At the r²SCAN level, the Pb_Ag defect in AgNiTe2 [R-3m, no. 166] (1/7 substitution) (remark: doubtful) shows an energy of substitution of 0.04 eV. At the r²SCAN level, Ge substituting for In (site 2 of 3) in Ca2AgIn8 [P4/mmm] (1 in 32) shows a density of states within about 0.4 eV of the Fermi energy of 0.406 states/eV per atom. According to PET-OMat-S+D3(BJ) (machine-learned potential), AgSbGa2S5 [P3m1, no. 156] (remark: without LO-TO splitting) has an ω_max(Γ) of 409 cm^-1. According to SevenNet-l3i5 (machine-learned potential), ordered Ta0.5Nb0.5MoCo5Al [Imm2, no. 44] has a highest Γ-point phonon frequency of the simulation cell of 347.7 cm^-1 and an energy relative to the composition-weighted average of TaMoCo5Al and NbMoCo5Al in their Amm2 forms of 0.749 meV/atom.